hexagonal Ti2AlC(0001) contact to wurtzite-stannite Cu2HgSiS4(010) by r2SCAN+rVV10 with HSE06 band edges (remark: this method failed a lab check: a barrier's change between two metals on one substrate) → Ec − EF at the interface 0.59 eV, EF − Ev at the interface 1.05 eV
NbAl3/3C-SiC(001) Schottky junction by r2SCAN with HSE06 band edges (remark: this method failed its lab check) → Ec − EF at the interface 0.41 eV, EF − Ev at the interface 1.81 eV
NiSi/InP(001) Schottky junction by r2SCAN with HSE06 band edges (remark: this method failed a lab check: a barrier's change between two contacts on one III–V crystal; this method failed a lab check: a barrier's change between two nitrides or other such compounds on Si or Ge) → Ec − EF at the interface 0.39 eV, EF − Ev at the interface 0.94 eV
orthorhombic Ir3Si4(100) contact to rhombohedral NaTmS2(10-11) by r2SCAN+rVV10 with HSE06 band edges (remark: this method failed a lab check: a barrier's change between two metals on one substrate; 4f levels left out) → Ec − EF at the interface 0.71 eV, EF − Ev at the interface 2.45 eV